DFT results

Crystal & Space group & System & Method & Average volume per atom [Å^3/atom] \\
\hline
trigonal TaMoCN & P3m1 & P3m1 atomic arrangement with 19% mixed pairs & PET-MAD-S 1.6 (machine-learned potential) & 10.7 \\
tetragonal Tl$_{2}$TeCl$_{4}$Br$_{2}$ & I4/mmm & - & PET-OMAD-S (machine-learned potential) & 29.2 \\